DFT results

r2SCAN with half a core hole gives an O atom (neighbours Ga at 1.87 Å (which has 4 O), Ga at 2.04 Å (5 O), Zn at 2.24 Å (5 O), In at 2.25 Å (6 O), Zn at 2.48 Å (3 O); 3.72 Å from the defect) at an O vacancy (charge 0; the missing O was bonded to 1 In and 2 Zn; nearest metals Zn at 1.4 Å, In at 1.7 Å, Zn at 1.8 Å, In at 3.2 Å and Zn at 3.5 Å) in a-InGaZnO4 obtained at a quenching rate of 270 K ps⁻¹ (remark: such values missed their lab check; a learned potential made the glass; the structure isn't a minimum in HSE06) a shift of the onset of the O K-edge absorption (relative to the same atom without the defect) of -0.21 eV and a shift of the centroid of the O K-edge absorption (relative to the same atom without the defect) of -0.04 eV.